Computed values

[HSE] Mg₆Te₅Se (C2/m, No. 12), sheared by +1.2% between the [001] and [010] axes (remark: doubtful): conduction-band effective mass = 0.23 mₑ
[B1WC] CFN (Imm2), at 3 GPa: calculated electronic band gap = 7.22 eV
[HSE] HfTiZr₂Pt₂Si₆ (Cm, No. 8): density of electronic states g(E) within roughly 0.4 eV on either side of the Fermi level = 0.377 states/eV per atom
[PET-OMat-S (machine-learned potential)] AuCdGa₂ intermetallic (Cmcm, No. 63): lowest q = 0 optical phonon frequency ν_opt (minus sign if imaginary) = 33.20 cm⁻¹
[r²SCAN] HfSTe (F-43m, No. 216): compression modulus = 40 GPa
[MACE-MPA-0+D3(BJ) (machine-learned potential)] Ga₂SnSi₃O₁₁ (P1, No. 1): lowest q = 0 optical phonon frequency ν_opt (minus sign if imaginary) = 61.86 cm⁻¹
[LDA] Ca₅B₃O₉F (Cm, No. 8), sheared by +6.75% between the [100] and [010] axes (remark: doubtful): hole effective mass m_h* harmonically averaged over directions = 6.325 mₑ
[GGA-PBEsol] In2AlBAs4 (Amm2): reflectance R at λ = 589 nm = 37.49 %, n(589 nm) = 3.902, extinction coefficient at 589 nm = 0.969, n(193 nm) = 1.129, extinction coefficient at 193 nm = 2.440